Computed values

HSE06 run on Ga3AlN2As2 in Pm, neutral Li interstitial, 32-atom cell, from the pure elements (remark: doubtful: it includes the strain energy of another functional's geometry) finished: formation energy = -0.73 eV
LDA run on Ga7AlAs7Sb in R3m, neutral Ga vacancy (site 4 of 7), 48-atom cell, from the pure elements (remark: doubtful: it includes the strain energy of another functional's geometry) finished: formation energy = 3.41 eV
PET-MAD-S 1.6 (machine-learned potential) run on RuCu8Al3 in P3m1, neutral Al-on-Cu antisite (site 2 of 8), 36-atom cell, from the pure elements finished: formation energy = -0.57 eV
r2SCAN+SOC run on Sr3RhIn3Sn2 in P31m, V(Sr) (q = 0) defect, 27-atom supercell, elemental reference states (remark: doubtful: it includes the strain energy of another functional's geometry) finished: formation energy = 3.11 eV
PBEsol run on PtPd8 in I4/mmm, O(i) (q = 0) defect, supercell size: 27 atoms, chemical potential limit: Pd-rich finished: formation energy = 1.26 eV
HSE06 run on Sn2Ge3Se4Te in Cm, neutral Sn vacancy (next to 5 Se and 1 Te), 30-atom cell, from the pure elements (remark: doubtful: it includes the strain energy of another functional's geometry) finished: formation energy = 0.39 eV
PBEsol run on AlB4N5 in I-4, O(i) (q = 0) defect, 30-atom supercell, elemental reference states finished: formation energy = 3.16 eV
rev-vdW-DF2 run on Hf2TaS2Se4 in P3m1, neutral Ta vacancy, 36-atom cell, from the pure elements (remark: doubtful: it includes the strain energy of another functional's geometry) finished: formation energy = 3.01 eV
HSE06 run on GaPOS3 in P1, neutral O vacancy, 36-atom cell, from the pure elements finished: formation energy = 3.72 eV
PBEsol run on MgNiSi in P4/nmm, Ni(Mg) (q = 0) defect, 48-atom supercell, elemental reference states finished: formation energy = 0.86 eV
r2SCAN+rVV10 run on Ca3Sc2HfAs6 in C2/m, neutral Hf-on-As antisite (site 2 of 2), 36-atom cell, from the pure elements (remark: doubtful: it includes the strain energy of another functional's geometry) finished: formation energy = 2.55 eV
HSE06 run on Zr2Cu2Ga3 in P21/m, Ga(i) (q = 0) defect, 28-atom supercell, elemental reference states (remark: doubtful: it includes the strain energy of another functional's geometry) finished: formation energy = 1.15 eV
HSE06 run on Sc2IrCu in P4/mmm, V(Ir) (q = 0) defect, 32-atom supercell, elemental reference states (remark: doubtful: it includes the strain energy of another functional's geometry) finished: formation energy = 2.90 eV
SevenNet-0 (machine-learned potential) run on LaIrCu in C2/m, H(i) (q = 0) defect, 36-atom supercell, elemental reference states finished: formation energy = -0.17 eV
r²SCAN run on Al6N3P2As in Pm, N(P) (q = 0) defect (site 1 of 2), 24-atom supercell, elemental reference states finished: formation energy = -0.77 eV
r²SCAN run on ScIn2S4 in Imma, neutral Sc vacancy, 28-atom cell, from the pure elements finished: formation energy = 3.32 eV